Calculated properties

Q: What does DFT (PBE) give for a (100) film of CoNi3Si4 (about 8 Å thick (on the ordered crystal's own axes), with Sn for the outermost Si)?
A: The E<sub>vac</sub> − E<sub>F</sub> is 4.6 eV.

Q: What does DFT-LDA give for the (11-20) surface of TaNbC2 (R-3m) (6.3 Å film)?
A: The E<sub>vac</sub> − E<sub>F</sub> is 4.4 eV.

Task: estimate the DFT (PBEsol) result for the (110) surface of Ru (Fm-3m) (5.3 Å film).
Answer: E<sub>vac</sub> − E<sub>F</sub> 4.7 eV
As measured, Ru (P63/mmc) has a work function of 4.5 eV.

Q: What does DFT (PBEsol) give for ZrNb<sub>2</sub>CN<sub>2</sub>(010) surface (Immm) (6.7-Å-thick slab)?
A: The E<sub>vac</sub> − E<sub>F</sub> is 3.0 eV.

Task: estimate the DFT (PBEsol) result for RhPt(11-20) surface (R-3m) (9.5-Å-thick slab).
Answer: E<sub>vac</sub> − E<sub>F</sub> 5.1 eV

Q: What does r2SCAN meta-GGA give for Ti<sub>2</sub>IrNiSi<sub>2</sub>(100) surface (Pmn2<sub>1</sub>) (3.7-Å-thick slab)?
A: The E<sub>vac</sub> − E<sub>F</sub> is 4.6 eV.

Q: What does DFT (PBE) give for ordered W<sub>0.5</sub>Mo<sub>0.5</sub>Si<sub>2</sub>(010) surface (P2<sub>1</sub>/m) (6.8-Å-thick slab)?
A: The E<sub>vac</sub> − E<sub>F</sub> is 4.1 eV.

Q: What does DFT (PBE) give for Lu<sub>2</sub>Pd<sub>2</sub>In(100) surface (P4/mbm) (7.5-Å-thick slab)?
A: The E<sub>vac</sub> − E<sub>F</sub> is 3.2 eV.

Q: What does r2SCAN meta-GGA give for Sr<sub>2</sub>CuO<sub>4</sub>(001) surface (I4/mmm) (18.1-Å-thick slab)?
A: The E<sub>vac</sub> − E<sub>F</sub> is 3.9 eV.

Task: estimate the PW91 result for a (110) slab of niobium phosphide (NbP) (I4<sub>1</sub>md) (7.1-Å-thick slab).
Answer: E<sub>vac</sub> − E<sub>F</sub> 4.0 eV

Q: What does DFT (PBEsol) give for Li<sub>2</sub>AgAl(110) surface (F-43m) (8.8-Å-thick slab)?
A: The E<sub>vac</sub> − E<sub>F</sub> is 4.0 eV.

Q: What does optB86b-vdW give for FeTeS(100) surface (Pmn2<sub>1</sub>) (9.0-Å-thick slab) (remark: doubtful)?
A: The E<sub>vac</sub> − E<sub>F</sub> is 5.0 eV.

Q: What does WC give for Ni<sub>3</sub>Te<sub>2</sub>(100) surface (P2<sub>1</sub>/m) (12.2-Å-thick slab)?
A: The E<sub>vac</sub> − E<sub>F</sub> is 4.3 eV.

Q: What does DFT (PBE) give for a (001) slab of manganese monogermanide (MnGe) (P2<sub>1</sub>3) (4.8-Å-thick slab)?
A: The E<sub>vac</sub> − E<sub>F</sub> is 4.5 eV.

Q: What does DFT (PBEsol) give for PdNi(10-10) surface (P-3m1) (6.9-Å-thick slab)?
A: The E<sub>vac</sub> − E<sub>F</sub> is 5.2 eV.

Task: estimate the DFT (PBEsol) result for W<sub>3</sub>Ge<sub>2</sub>Si<sub>4</sub>(001) surface (C2/m) (18.0-Å-thick slab).
Answer: E<sub>vac</sub> − E<sub>F</sub> 4.2 eV